Simulation summary

According to HSE06, Ba substituting for Ge in ordered Ge0.25Si0.75 (P-4m2) (an ordered alloy) (remark: this method missed its lab check on levels) has an E_ZPL (hole capture, initial charge -1) of 0.54 eV, a lattice reorganization energy λ (h⁺ capture, initial q = -1) of 0.09 eV, a mean phonon energy ħω for hole capture at q = -1 of 29 meV, a lower-bound Huang-Rhys factor for capture of a hole by the defect with charge -1 of 3.0, a crossing-point barrier for nonradiative multiphonon hole capture by the center in charge state -1 of 0.59 eV and a luminescence band maximum for radiative capture of a hole by the defect with charge -1 of 0.45 eV. At the r2SCAN with HSE06 band edges level, an interstitial Ru atom in tetragonal zirconium oxide (remark: a lower state may be missing) shows a zero-phonon line (ZPL) for electron capture at q = +3 of 3.45 eV, a structural relaxation energy after a defect of charge +3 captures an electron of 0.91 eV, an average phonon energy for electron capture in charge state +3 of 67 meV, a lower-bound Huang-Rhys factor for capture of an electron by the defect with charge +3 of 13.7, a classical barrier for nonradiative electron capture in the +3 charge state of 1.77 eV and a full width at half maximum of the emission band at 300 K for electron capture at charge +3 of 0.63 eV. According to HSE06, Cl substituting for S in molybdenite (molybdenum(IV) sulfide) (P63/mmc) (remark: this method missed its lab check on levels) has an E_ZPL (hole capture, initial charge 0) of 0.83 eV, a lattice reorganization energy λ (h⁺ capture, initial q = 0) of 0.29 eV, a mean phonon energy ħω for hole capture at q = 0 of 28 meV, a lower-bound Huang-Rhys factor for capture of a hole by the defect with charge 0 of 10.2, a crossing-point barrier for nonradiative multiphonon hole capture by the center in charge state 0 of 0.25 eV and a luminescence band maximum for radiative capture of a hole by the defect with charge 0 of 0.54 eV. At the DD-RSH-CAM level, an interstitial Ru atom in hawleyite (cadmium(II) sulfide) (remark: a lower state may be missing; this method missed its lab check on levels) shows a zero-phonon line (ZPL) for electron capture at q = +2 of 1.36 eV, a structural relaxation energy after a defect of charge +2 captures an electron of 0.47 eV, an average phonon energy for electron capture in charge state +2 of 29 meV, a lower-bound Huang-Rhys factor for capture of an electron by the defect with charge +2 of 16.2, a classical barrier for nonradiative electron capture in the +2 charge state of 0.42 eV and an Eem (radiative e⁻ capture, initial charge +2) of 0.89 eV. At the r2SCAN with HSE06 band edges + a polaron self-interaction correction level, La on Zr's site in HfZrO4 (P21) (an ordered alloy) (remark: this method missed its lab check on levels) shows a zero-phonon line (ZPL) for electron capture at q = 0 of 4.82 eV, a structural relaxation energy after a defect of charge 0 captures an electron of 1.15 eV, an average phonon energy for electron capture in charge state 0 of 55 meV, a lower-bound Huang-Rhys factor for capture of an electron by the defect with charge 0 of 21.1, a classical barrier for nonradiative electron capture in the 0 charge state of 2.91 eV and a full width at half maximum of the emission band at 300 K for electron capture at charge 0 of 0.67 eV. According to HSE06, Cd substituting for Ga in IGZO (R3m) (remark: not checked against measurements) has a zero-phonon line (ZPL) for electron capture at q = 0 of 2.20 eV, a structural relaxation energy after a defect of charge 0 captures an electron of 0.69 eV, an average phonon energy for electron capture in charge state 0 of 62 meV, a lower-bound Huang-Rhys factor for capture of an electron by the defect with charge 0 of 11.2, a classical barrier for nonradiative electron capture in the 0 charge state of 0.82 eV and an Eem (radiative e⁻ capture, initial charge 0) of 1.51 eV. According to DD-RSH-CAM, an interstitial W atom in zinc blende aluminium arsenide (remark: a lower state may be missing; this method missed its lab check on levels) has an E_ZPL (hole capture, initial charge 0) of 1.20 eV, a lattice reorganization energy λ (h⁺ capture, initial q = 0) of 0.18 eV, a mean phonon energy ħω for hole capture at q = 0 of 40 meV, a lower-bound Huang-Rhys factor for capture of a hole by the defect with charge 0 of 4.6, a crossing-point barrier for nonradiative multiphonon hole capture by the center in charge state 0 of 1.40 eV and a luminescence band maximum for radiative capture of a hole by the defect with charge 0 of 1.02 eV. According to DD-RSH-CAM, Ru substituting for Nb in trigonal LN has an E_ZPL (hole capture, initial charge -1) of 3.48 eV, a lattice reorganization energy λ (h⁺ capture, initial q = -1) of 0.98 eV, a mean phonon energy ħω for hole capture at q = -1 of 85 meV, a lower-bound Huang-Rhys factor for capture of a hole by the defect with charge -1 of 11.5, a crossing-point barrier for nonradiative multiphonon hole capture by the center in charge state -1 of 1.60 eV and a luminescence band maximum for radiative capture of a hole by the defect with charge -1 of 2.50 eV.